Simulation summary

[ωB97M-V/SMD//B3LYP-D4] HCl-mediated splitting of the Ti–O bond in the Ti(OH)3-OSi(OH)3 cluster model of titanium silicate in aqueous media, pathway with the new ligand coordinating to the metal first, 3 additional explicit waters, preformed etchant complex at 1 mol/L (remark: this method missed its lab check; includes the metal's uptake of water; the metal may hold too few waters; forms with a further bridge, which can be much lower, were left out): G(reactant complex) − G(separated reactants) at 25 °C = -38.4 kJ/mol, ΔG of TS2 vs. separated reactants (H transfer, 25 °C) = 3.2 kJ/mol, Gibbs free energy change at 25 °C from the separated reactants to the second intermediate, with the bond intact and a new non-water ligand on the metal center = -7.3 kJ/mol, G(product complex) − G(separated reactants) at 25 °C = -12.4 kJ/mol
[LC-ωPBE-D3(BJ)/SMD//B3LYP-D4] the aqueous cleavage of the Si-H bond of SiH2(GeH3)-H (a cluster model of SiGe) by HF2⁻ with NH4⁺, 3 further explicit waters, etchant at 1 mol/L, its parts already together, associative path (remark: this method missed its lab check): G(reactant complex) − G(separated reactants) at 25 °C = 26.4 kJ/mol, ΔG‡(TS1) relative to separated reactants (Si–F formation + 2 H transfers, 25 °C) = 75.0 kJ/mol, Gibbs free energy of the intermediate (adduct) relative to the separated reactants at 25 °C = 67.3 kJ/mol, G_rel of the second TS (Si–H bond rupture with H transfer, 25 °C, zero at the isolated reactants) = 79.6 kJ/mol, G(product complex) − G(separated reactants) at 25 °C = -48.2 kJ/mol
[ωB97M-V/C-PCM//B3LYP-D4] attack of aqueous OH⁻ that breaks the Si–Si bond of the Si cluster model SiH3-SiH3, 1 further explicit water, etchant at 1 mol/L, associative path (remark: this method missed its lab check; with so few waters the separated reactants lie too high, so the etchant seems too reactive): G(reactant complex) − G(separated reactants) at 25 °C = 30.5 kJ/mol, first transition-state free energy referenced to the reactants at infinite separation (silicon–oxygen bond formation, 25 °C) = 25.6 kJ/mol, ΔG for forming the first intermediate, an adduct, from the separate reactants at 25 °C = -8.7 kJ/mol, Gibbs energy change from the separated reactants to transition state 2 (Si–Si bond scission) at 25 °C = -2.0 kJ/mol, ΔG(IM2) relative to isolated reactants (bond cleaved, new group on central atom, T = 25 °C) = -30.8 kJ/mol, relative Gibbs energy of the third transition state (hydrogen transfer, 25 °C, separated reactants = 0) = -25.0 kJ/mol
[PBE0-D3(BJ)/SMD//B3LYP-D4] aqueous Ge(OGeH3)(OH)2-OGeH3 + HF + H3O⁺ reaction (Ge–O cleavage, GeO2 cluster model), associative route in 1 M pre-associated etchant with 3 extra explicit solvent waters (remark: this method missed its lab check): G(reactant complex) − G(separated reactants) at 25 °C = 11.5 kJ/mol, Gibbs free energy of the first transition state (Ge-F bond formation and H transfer) relative to the separated reactants at 25 °C = 33.7 kJ/mol, ΔG for forming the first intermediate, an adduct, from the separate reactants at 25 °C = 8.4 kJ/mol, second-intermediate free energy referenced to the free reactants (adduct, 25 °C) = 6.5 kJ/mol, G(TS2) − G(separated reactants) for the Ge–O bond-breaking step at 25 °C = 15.0 kJ/mol, G(product complex) − G(separated reactants) at 25 °C = 5.0 kJ/mol
[ωB97M-V/SMD//B3LYP-D4] attack of H3PO4(aq) that breaks the Si–N bond of SiF3-NHSi(NH2)3 (a cluster representing silicon nitride), associative pathway, 3 additional explicit waters, etchant concentration 1 mol/L (remark: this method missed its lab check): G(reactant complex) − G(separated reactants) at 25 °C = 0.6 kJ/mol, first transition-state free energy referenced to the reactants at infinite separation (silicon–oxygen bond formation, 25 °C) = 9.2 kJ/mol, ΔG for forming the first intermediate, an adduct, from the separate reactants at 25 °C = -33.3 kJ/mol, ΔG(separated reactants → TS2) at 25 °C with 2 H transfers in TS2 = 2.7 kJ/mol, second-intermediate free energy referenced to the free reactants (adduct, 25 °C) = -30.7 kJ/mol, free energy at 25 °C of the third activated complex (cleavage of the Si-N bond) with the separated reactants taken as zero = -17.4 kJ/mol
[ωB97M-V/C-PCM//B3LYP-D4] oxidation of SiH2F-SiH3 (a cluster analogue of silicon) at its Si-Si linkage by H2O2 plus HCl in aqueous media, 3 extra explicit H2O, preassociated etchant at 1 mol/L, concerted oxidation (remark: this method missed its lab check): G(reactant complex) − G(separated reactants) at 25 °C = 26.8 kJ/mol, Gibbs energy of the transition state relative to the separated reactants (3 Si-O bonds form, Si-Si breaks, O-O breaks and 2 H transfers, 25 °C) = 102.1 kJ/mol, G(product complex) − G(separated reactants) at 25 °C = -524.0 kJ/mol
[ωB97M-V/C-PCM//B3LYP-D4] the aqueous cleavage of the W-O bond of WO2(OH)-OWO2OH (a cluster model of WO3) by F⁻, 3 further explicit waters, etchant at 1 mol/L, a path on which the metal first binds the new group (remark: this method missed its lab check; includes the metal's uptake of water; the metal may hold too few waters; forms with a further bridge, which can be much lower, were left out): G(reactant complex) − G(separated reactants) at 25 °C = -89.0 kJ/mol, first transition-state free energy referenced to the reactants at infinite separation (tungsten–fluorine bond formation, 25 °C) = -87.2 kJ/mol, intermediate free energy referenced to the free reactants (bond not yet broken, entering group other than water bonded to the metal, 25 °C) = -119.3 kJ/mol, G(product complex) − G(separated reactants) at 25 °C = -94.9 kJ/mol
[ωB97M-V/C-PCM//B3LYP-D4] Si(OH)F2–OSiH3 + H3O⁺(aq) (Si–O acid hydrolysis, SiO2 cluster model), associative pathway, 6 additional explicit waters, etchant concentration 1 mol/L (remark: this method missed its lab check; probably too high, as the hydronium must stay beside the bond): G(reactant complex) − G(separated reactants) at 25 °C = 30.7 kJ/mol, first transition-state free energy referenced to the reactants at infinite separation (silicon–oxygen bond formation, 25 °C) = 55.5 kJ/mol, ΔG for forming the first intermediate, an adduct, from the separate reactants at 25 °C = 44.8 kJ/mol, ΔG of TS2 vs. separated reactants (H transfer, 25 °C) = 60.1 kJ/mol, second-intermediate free energy referenced to the free reactants (adduct, 25 °C) = 54.3 kJ/mol, relative Gibbs energy of the third transition state (hydrogen transfer, 25 °C, separated reactants = 0) = 80.7 kJ/mol
[PBE0-D3(BJ)/SMD//B3LYP-D4] Sn-N bond-breaking reaction in wet etching of an oxidized tin nitride surface (modeled as the cluster SnF3-NHSn(OH)3) by aqueous OH⁻, hydrolysis in 1 M etchant with 3 extra explicit solvent waters (remark: this method missed its lab check; includes the metal's uptake of water; the metal may hold too few waters; forms with a further bridge, which can be much lower, were left out): G(reactant complex) − G(separated reactants) at 25 °C = -230.8 kJ/mol, G(product complex) − G(separated reactants) at 25 °C = -225.5 kJ/mol
[ωB97M-V/SMD//B3LYP-D4] the aqueous cleavage of the Si-Ge bond of Si(OH)F2-GeH3 (a cluster model of SiGe) by OH⁻, 3 further explicit waters, etchant at 1 mol/L, associative path (remark: this method missed its lab check): G(reactant complex) − G(separated reactants) at 25 °C = -32.2 kJ/mol, ΔG‡(TS1) relative to separated reactants (Si–O formation + 2 H transfers, 25 °C) = 17.3 kJ/mol, ΔG for forming the first intermediate, an adduct, from the separate reactants at 25 °C = -53.2 kJ/mol, G(TS2) − G(separated reactants) for the Si–Ge bond-breaking step at 25 °C = -23.4 kJ/mol, ΔG(IM2) relative to isolated reactants (bond cleaved, new group on central atom, T = 25 °C) = -49.1 kJ/mol, relative Gibbs energy of the third transition state (hydrogen transfer, 25 °C, separated reactants = 0) = -42.9 kJ/mol
[r2SCAN-D4/SMD//B3LYP-D4] aqueous GeH(SiH3)2-SiH3 + HF + H3O⁺ reaction (Ge–Si cleavage, SiGe cluster model), +3 explicit H2O, [etchant] = 1 mol/L, preassociated, dissociative (remark: this method missed its lab check): G(reactant complex) − G(separated reactants) at 25 °C = 33.6 kJ/mol, Gibbs energy of the first transition state relative to the separated reactants (Ge-Si breaks and 2 H transfers, 25 °C) = 180.4 kJ/mol, ΔG(intermediate) vs. separated reactants (bond broken, site left vacant, 25 °C) = 152.0 kJ/mol, free energy of the second transition state (formation of the Ge–F bond) relative to the isolated reactants at 25 °C = 156.9 kJ/mol, G(product complex) − G(separated reactants) at 25 °C = 39.1 kJ/mol
[ωB97M-V/C-PCM//B3LYP-D4] aqueous cleavage of the Si-O bond of Si(CH=CH2)(CH3)2-OSiH3 (a cluster model of a silylated oxide or low-k film) by OH⁻, associative pathway, 3 additional explicit waters, etchant concentration 1 mol/L (remark: this method missed its lab check): G(reactant complex) − G(separated reactants) at 25 °C = 45.8 kJ/mol, first transition-state free energy referenced to the reactants at infinite separation (silicon–oxygen bond formation, 25 °C) = 63.8 kJ/mol, Gibbs free energy of the intermediate (adduct) relative to the separated reactants at 25 °C = 55.5 kJ/mol, G(TS2) − G(separated reactants) for the Si–O bond-breaking step at 25 °C = 62.2 kJ/mol, G(product complex) − G(separated reactants) at 25 °C = 1.6 kJ/mol